First-principles data

Compound & Space group & Method & Volume per atom [Å^3/atom] \\
\hline
CoNiW2P4 & No. 164 & SevenNet-0 (machine-learned potential) & 13.5 \\
LiAl3As2Se2 & No. 115 & r²SCAN & 23.0 \\